| Crystal | Symmetry | System | Method | Result |
|---|---|---|---|---|
| tetragonal MoNi₅Cu₂ (001) surface | I4/mmm | NM calculation | r²SCAN | surface energy σ 1.96 J m-2 |
| monoclinic CaBi₄O₉ | P2/c | - | HSE | calculated E_g 2.46 eV |
| Nb6Co16Ge7 | Fm-3m | - | Meep, on r²SCAN | WGP extinction ratio at 365 nm 31.3 dB; WGP transmittance at 365 nm 66 % |
| orthorhombic Rb₂NiAuO₄ (011) surface | Amm2 | - | r²SCAN | surface energy σ 0.19 J m-2 |
| monoclinic Li₆TlIn₃ | P2₁/m | - | r²SCAN | E_form -0.32 eV atom⁻¹ |
| hexagonal Ca₂Pt₆As₃ | P6̄2m | - | r²SCAN | ρ_calc 12.02 g/cm3; formation energy with respect to competing phases 64 meV/atom; crystal binding energy relative to isolated atoms 5.00 eV atom⁻¹; density of states at the Fermi energy 0.33 per eV per atom |
| orthorhombic Sr₃Hf₂O₇ | Ccce | - | r²SCAN | volume 14.6 Å³ per atom |
| fluorite-type PtSn₂ (331) surface | - | - | r²SCAN | work function φ 4.42 eV |